First-principles data

F-43m InAs(110) on R-3m CuAlO2(01-12) | r2SCAN+rVV10 | work of separation 0.79 J/m² | shortest distance across 2.39 Å | interface dipole 0.26 eV
GeBi2Te4 homobilayer | r2SCAN+rVV10 (remark: this method failed a lab check: work of separation) | work of separation 0.311 J/m²
cubic ZrRh3(111)/triclinic magnesium pyrovanadate (001) | r2SCAN+rVV10 (remark: this method failed a lab check: work of separation) | work of separation 1.47 J/m²
rhombohedral indium monoselenide (0001)/trigonal lanthanum oxide (0001) | r2SCAN+rVV10 | work of separation 0.40 J/m² | shortest distance across 3.41 Å | interface dipole -0.17 eV